| Crystal | Symmetry | Theory | Total magnetic moment per atom [μB/atom] |
|---|---|---|---|
| hexagonal NbCrZn₄ | P6₃/mmc, no. 194 | PBE | 0.00 |